Computed values

HSE06 predicts that F on O's site next to a vacancy of Mg in MgO (space group Fm-3m) (charge 0, spin 1/2, about C4v symmetry, nucleus: Mg with 6 O at 2.04 to 2.15 Å, 2.15 Å from the atom with the most spin, mean of 4 alike) (remark: HSE06, which gave the structure, may spread the hole too far) has a ²⁵Mg NQCC of 3.48 MHz, a nuclear quadrupole coupling asymmetry η of 0.51, a site spin magnetisation (Voronoi-cell integration) of -0.005 electrons, a Ns↑ − Ns↓ in the atom's PAW sphere of -0.001 electrons, a local p-channel spin population (PAW-sphere projection) of -0.001 electrons and a d-projected spin magnetization within the atom's PAW sphere of -0.001 electrons.